Calculated properties

## gaseous GaCl(NH2)2, name: diamidochlorogallium
G0W0@ωB97X-D3(BJ)//ωB97X-D3(BJ) results
remark: not checked against measurements
binding energy of occupied level 14, counted from the highest, with levels of like energy grouped: 27.4 eV

## gaseous Ga(dmae), name: (2-dimethylaminoethoxo)gallium
G0W0@ωB97X-D3(BJ)//ωB97X-D3(BJ) results
remark: not checked against measurements
binding energy of occupied level 14, counted from the highest, with levels of like energy grouped: 21.2 eV
binding energy of occupied level 15, counted from the highest, with levels of like energy grouped: 23.7 eV
binding energy of occupied level 16, counted from the highest, with levels of like energy grouped: 24.0 eV
binding energy of occupied level 17, counted from the highest, with levels of like energy grouped: 24.5 eV
binding energy of occupied level 18, counted from the highest, with levels of like energy grouped: 24.8 eV
binding energy of occupied level 19, counted from the highest, with levels of like energy grouped: 28.9 eV

## gaseous GeCl2(NHMe2), name: dichloro(dimethylamine)germanium
G0W0@ωB97X-D3(BJ)//ωB97X-D3(BJ) results
remark: not checked against measurements
binding energy of occupied level 14, counted from the highest, with levels of like energy grouped: 22.5 eV
binding energy of occupied level 15, counted from the highest, with levels of like energy grouped: 23.7 eV
binding energy of occupied level 16, counted from the highest, with levels of like energy grouped: 24.1 eV
binding energy of occupied level 17, counted from the highest, with levels of like energy grouped: 24.2 eV
binding energy of occupied level 18, counted from the highest, with levels of like energy grouped: 30.1 eV

## gaseous GaCl3(PMe3), name: trichloro(trimethylphosphine)gallium
G0W0@ωB97X-D3(BJ)//ωB97X-D3(BJ) results
remark: not checked against measurements
binding energy of occupied level 14, counted from the highest, with levels of like energy grouped: 23.7 eV
binding energy of occupied level 15, counted from the highest, with levels of like energy grouped: 23.8 eV
binding energy of occupied level 16, counted from the highest, with levels of like energy grouped: 24.3 eV
binding energy of occupied level 17, counted from the highest, with levels of like energy grouped: 25.8 eV
binding energy of occupied level 18, counted from the highest, with levels of like energy grouped: 26.5 eV
binding energy of occupied level 19, counted from the highest, with levels of like energy grouped: 26.5 eV

## gaseous SbCl2(OSiMe3), name: dichloro(trimethylsiloxo)antimony
G0W0@ωB97X-D3(BJ)//ωB97X-D3(BJ) results
remark: not checked against measurements
binding energy of occupied level 14, counted from the highest, with levels of like energy grouped: 18.7 eV
binding energy of occupied level 15, counted from the highest, with levels of like energy grouped: 22.1 eV
binding energy of occupied level 16, counted from the highest, with levels of like energy grouped: 23.0 eV
binding energy of occupied level 17, counted from the highest, with levels of like energy grouped: 24.6 eV
binding energy of occupied level 18, counted from the highest, with levels of like energy grouped: 25.3 eV
binding energy of occupied level 19, counted from the highest, with levels of like energy grouped: 30.1 eV

## gaseous SnCl3(OMe), name: trichloro(methoxo)tin
G0W0@ωB97X-D3(BJ)//ωB97X-D3(BJ) results
remark: not checked against measurements
binding energy of occupied level 14, counted from the highest, with levels of like energy grouped: 31.0 eV

## gaseous GaBr3(NHMe2), name: tribromo(dimethylamine)gallium
G0W0@ωB97X-D3(BJ)//ωB97X-D3(BJ) results
remark: not checked against measurements
binding energy of occupied level 14, counted from the highest, with levels of like energy grouped: 23.3 eV
binding energy of occupied level 15, counted from the highest, with levels of like energy grouped: 23.8 eV
binding energy of occupied level 16, counted from the highest, with levels of like energy grouped: 23.8 eV
binding energy of occupied level 17, counted from the highest, with levels of like energy grouped: 26.9 eV
binding energy of occupied level 18, counted from the highest, with levels of like energy grouped: 26.9 eV
binding energy of occupied level 19, counted from the highest, with levels of like energy grouped: 30.4 eV